Simulation summary

the reaction Al(CH3CH(CH2)CH3)3Cl* → Al(CH3CH(CH2)CH3)3* + Cl* on Al-terminated Al3Ta(110) was studied in optB88-vdW//rev-vdW-DF2 (remark: this method puts whole depositions too far uphill), where its reaction energy with each species adsorbed separately equals 0.28 eV.

The reaction [C2H2N3]* + Ru(EtCp)2 → EtCp* + [C2H2N3]Ru(EtCp) (Ru(EtCp)2 = bis(ethylcyclopentadienyl)ruthenium) at a full inhibitor layer of 1,2,4-triazole (bound by triazole + OH* → C2H2N3* + H2O; 3.4 per nm²), less one molecule per cell, on amorphous SiO2 surface with an OH density of 4.1 nm⁻² (1.45 nm² surface unit cell) was studied in ωB97M-V//r2SCAN+rVV10 (remark: not checked against measurements; one patch of a glass that a learned potential made; the by-product is still bonded; the slab has a lower form), where its reaction energy from separated reactants to an intermediate with the byproduct still bound equals 1.39 eV.

the reaction Ta((CH3)3CN)(NH2)* → Ta((CH3)3CN)(NH)* + H* on N-terminated ε-TaN(10-11) was studied in optB88-vdW//rev-vdW-DF2 (remark: this method puts whole depositions too far uphill), where its reaction energy with each species adsorbed separately equals -0.68 eV.

the reaction COH* → OH* + C* on Al/Ir-terminated IrAl(110) was studied in r2SCAN+rVV10//rev-vdW-DF2 (remark: not checked against measurements), where its reaction energy with each species adsorbed separately equals 0.37 eV.

Within rev-vdW-DF2 on r2SCAN+rVV10 geometries, the reaction Si-O + H2 → Si-H + H-O of one molecule with one Si-O bond in F-doped silicon oxide (SiOF) with 7 at.% F (amorphous Si36F8O68 model) (a single 1.63 Å bond, picked for its low product energy, between the attacked Si (bound to 4 O) and the leaving O (bound to 2 Si, bond angle 123°)) (remark: the same calculation in r2SCAN+rVV10 missed its lab check on reaction energies; the glass is a bond-switching model) is found to have a net reaction energy E_rxn (reference: molecule in vacuum and empty glass matrix, negative values favorable) of 0.66 eV.

Within r2SCAN+rVV10, the reaction aniline → C6H6N* + H* (by C-H scission) on Co(0001), with a full layer of H in fcc hollows (0.84 nm² cell) (remark: not checked against measurements) is found to have a ΔE_rxn (separated reactants → adsorbed products) of 1.45 eV.

Within optB88-vdW//rev-vdW-DF2, the reaction CHOH* → HCO* + H* on Si-terminated PtSi(011) (axes b < a < c) (remark: not checked against measurements) is found to have a reaction energy with each species adsorbed separately of -0.72 eV.

the reaction SiHBr3* → SiHBr2* + Br* on Si-terminated tetragonal WSi2(112) was studied in r2SCAN+rVV10//rev-vdW-DF2 (remark: not checked against measurements), where its reaction energy with each species adsorbed separately equals -1.65 eV.

The reaction Hf(NO3)4 → Hf(NO3)3* + NO3* (with one of the surface's OH pulled off it and onto the Hf) on amorphous Ta2O5 surface with an OH density of 4.7 nm⁻² (1.27 nm² surface unit cell) was studied in r2SCAN+rVV10 (remark: not checked against measurements; one patch of a glass that a learned potential made; the slab has a lower form), where its ΔE_rxn (separated reactants → adsorbed products) equals -1.86 eV.

the elementary step NH3* → NH2* + H* on F-covered Mo(110) with 10.7 preadsorbed F atoms per nm² (1.12 nm² surface supercell) was studied in RPBE//rev-vdW-DF2 (remark: not checked against measurements; the layer has a lower arrangement that the search missed), where its reaction energy with each species adsorbed separately equals -0.33 eV.

Within RPBE//rev-vdW-DF2, CH2NH2* dissociation to CH2* + NH2* on NiSi2(111)-Si (remark: not checked against measurements) is found to have a reaction energy with each species adsorbed separately of -0.14 eV.

the reaction Cu(P(CH3)3)(acac)* + O* → Cu(CH3C(O)CHC(CH2)O)(P(CH3)3)* + OH* on Cu(111) (acac: acetylacetonate) was studied in rev-vdW-DF2 (remark: this method puts whole depositions too far uphill), where its reaction energy with each species adsorbed separately equals -0.23 eV.

Within rev-vdW-DF2, the reaction O2* → 2 O* on Rh(111) precovered with 11.9 O per nm² (1.01 nm² cell) (remark: not checked against measurements) is found to have a reaction energy with each species adsorbed separately of -1.46 eV.

Within HSE06-D3(BJ)//r2SCAN+rVV10, the etch step *OH + *OH → *O + H2O(g) (H2O forming from OH and a neighbouring OH; once the site has reacted with 2 HF) on clean (101) surface of anatase TiO2 (surface unit cell of 1.16 nm²) (remark: not checked against measurements; the initial surface may have a lower form) is found to have a reaction energy to the separated products of 1.14 eV and a ΔE to the adsorbed final state, prior to desorption of 0.34 eV.

The reaction O-H* + SiMe(NMe2)3 → O-SiMe(NMe2)2* + HNMe2 (SiMe(NMe2)3 = tris(dimethylamino)(methyl)silane) on amorphous Al2O3 surface with an OH density of 7.2 nm⁻² (1.11 nm² surface unit cell) was studied in HSE06-D3(BJ)//r2SCAN+rVV10 (remark: not checked against measurements; one patch of a glass that a learned potential made; the gaseous product is hardly bound there; the slab has a lower form), where its ΔE_rxn (separated reactants → adsorbed products) equals -0.45 eV.

Within optB88-vdW//r2SCAN+rVV10, the reaction [S]* + HfCp(OMe)3 → OMe* + [S]Hf(C5H5)(OMe)2 (HfCp(OMe)3 = (cyclopentadienyl)trimethoxohafnium) at a full inhibitor layer of butanethiol (bound by BuSH → C4H9* + S* + ½ H2; 2.7 per nm²) on bare W(110) slab (1.48 nm² surface unit cell) (remark: not checked against measurements) is found to have a reaction energy between isolated reactants and isolated products of 3.81 eV.

The reaction MoF6 → MoF5* + F* at a full inhibitor layer of acetylacetone (enol) (bound by Hacac → C5H7O2* + ½ H2; 3.4 per nm²) on clean TiN(100) (1.78 nm² surface unit cell) was studied in r2SCAN+rVV10 (remark: not checked against measurements; a product has no bond to the surface, and might desorb; its electronic state is in doubt), where its ΔE_rxn (separated reactants → adsorbed products) equals -2.69 eV.

Within rev-vdW-DF2, Co(CO)(NO)* dissociation to Co(CO)* + NO* on CoSi2(111)-Si (remark: this method puts whole depositions too far uphill) is found to have a reaction energy with each species adsorbed separately of -0.10 eV.

the decomposition of adsorbed CHNH2 to adsorbed CNH2 and adsorbed H on silicon-terminated TiSi(210) (indexed with b < c < a) was studied in optB88-vdW//rev-vdW-DF2 (remark: not checked against measurements), where its reaction energy with each species adsorbed separately equals 0.40 eV.

Within RPBE//rev-vdW-DF2, the reaction RuCp2* + O* → Ru(Cp)* + cyclo[CH(O)CHCHCHCH]* on Ru(10-15) (remark: this method puts whole depositions too far uphill) is found to have a reaction energy with each species adsorbed separately of -0.73 eV.

The reaction B-C + HF → B-F + H-C of one molecule with one B-C bond in a-SiBCN (8 at.% H, Si28B24N54C8H10 supercell) (at one B–C bond (1.55 Å) chosen for its low-lying transition state, where the attacked B has 2 N and 1 C neighbors and the leaving C has 3 B and 1 Si, at 93°, 99° and 105° to the bond) was studied in r2SCAN on r2SCAN+rVV10 geometries (remark: the same calculation in r2SCAN+rVV10 missed its lab check on reaction energies; the glass is a bond-switching model; this glass's gap and easiest reactions may be those of defects), where its net reaction energy E_rxn (reference: molecule in vacuum and empty glass matrix, negative values favorable) equals -0.44 eV.

Within HSE06-D3(BJ)//r2SCAN+rVV10, the reaction BH3(g) → BH2* + H* (dissociative adsorption) at the two atoms of one dimer (bare Si and bare Si) on otherwise Cl-covered Si(001)-2×1 (2.36 nm² cell) (remark: not checked against measurements) is found to have a ΔE_rxn from the separated reactants to the product of -2.28 eV.

the fragmentation of surface-bound CCHCHCCHC into surface-bound CHCCHCHC and a carbon adatom on the silicon-terminated (021) face of C49 TiSi2 (axes chosen so that a < c < b) was studied in RPBE//rev-vdW-DF2 (remark: not checked against measurements), where its reaction energy with each species adsorbed separately equals -0.05 eV.

Within optB88-vdW//rev-vdW-DF2, CNH2* → CNH* + H* on the Mo/N-terminated β-Mo2N(001) surface (remark: not checked against measurements; the program warned about an electronic state) is found to have a reaction energy with each species adsorbed separately of 0.04 eV.

The reaction GeH2(g) → GeH2* (addition to dangling bonds; the Ge atom bridges the two sites) at the two atoms of one dimer (bare Ge and bare Ge) on 2×1-reconstructed clean Ge(001) (surface cell area 2.56 nm²) was studied in RPBE//r2SCAN+rVV10 (remark: not checked against measurements), where its ΔE_rxn from the separated reactants to the product equals -1.64 eV.

Within rev-vdW-DF2//r2SCAN+rVV10, the reaction O-H* + Hf(NMe2)4 → O-Hf(NMe2)3* + HNMe2 (Hf(NMe2)4 = tetrakis(dimethylamido)hafnium) at a full inhibitor layer of (dimethylamino)trimethylsilane (bound by SiMe3(NMe2) + H* → SiC3H9* + C2H7N; 2.5 per nm²), less one molecule per cell, on Ru(0001) surface covered by disordered RuO2 with 3.8 OH/nm² (Ru native-oxide model) (1.57 nm² surface unit cell) (remark: not checked against measurements; its electronic state is in doubt; one patch of a glass that a learned potential made) is found to have a ΔE_rxn (separated reactants → adsorbed products) of -2.15 eV and a reaction energy between isolated reactants and isolated products of -2.25 eV.

Within optB88-vdW//rev-vdW-DF2, C2H5(ads) → C2H4(ads) + H(ads) on Si-terminated tetragonal MoSi2(112) (remark: not checked against measurements) is found to have a reaction energy with each species adsorbed separately of 0.31 eV.

Within RPBE//rev-vdW-DF2, cyclo[CH(SiH3)CHCHCHCH]* → cyclo[CH(SiH2)CHCHCHCH]* + H* on Ru/Si-terminated CsCl-type RuSi(110) (remark: not checked against measurements) is found to have a reaction energy with each species adsorbed separately of -0.03 eV.

The etch step *AlBr2 + *Br → AlBr3(g) (the Al is an adatom, and takes Br from the terrace) on Al(111) with a terrace Br density of 3.6 per nm² (surface unit cell of 1.10 nm²) was studied in rev-vdW-DF2//r2SCAN+rVV10 (remark: not checked against measurements), where its reaction energy to the separated products equals 1.16 eV, its ΔE to the adsorbed final state, prior to desorption equals -0.32 eV and its energy to desorb the gaseous product equals 1.48 eV.

Within HSE06-D3(BJ)//r2SCAN+rVV10 with a ωB97M-V cluster correction, the reaction O-H* + MoF6 → O-MoF5* + HF on (0001) face of 4H-SiC with a single OH on every outermost silicon (0.98 nm² surface unit cell) (remark: not checked against measurements; on the hexagonally stacked one of this polytype's two terraces) is found to have a ΔE_rxn (separated reactants → adsorbed products) of -0.42 eV, a reaction energy between isolated reactants and isolated products of -0.02 eV and a ΔE_des (gaseous product) of 0.40 eV.

Within rev-vdW-DF2//r2SCAN+rVV10, the etch step NF3(g) → F (on 2 Mo) + NF2 (near the surface, with no covalent bond to it) (NF3 breaking its N-F bond) on monolayer MoS2, with one top S in 16 missing (1.40 nm² supercell) (remark: not checked against measurements; the path was followed in a higher electronic state) is found to have a reaction energy ΔE_r (product relative to isolated reactants) of -1.65 eV.

Within RPBE//rev-vdW-DF2, the reaction Al(C2H5)Cl* → AlCl* + C2H5* on Al-terminated Al3Ti(110) (remark: this method puts whole depositions too far uphill) is found to have a reaction energy with each species adsorbed separately of 0.36 eV.